- α-quartz silicon dioxide (#154), Mg–S complex (Mg_Si–S_O), charge -2, atom: S with 1 Si at 2.00 Å and 1 Mg at 2.37 Å, part of the defect: HSE06 ΔSCF on r²SCAN geometries (remark: such values missed their lab check, which had only other elements) S 2p core-level shift with respect to S_O in the 0 charge state -3.32 eV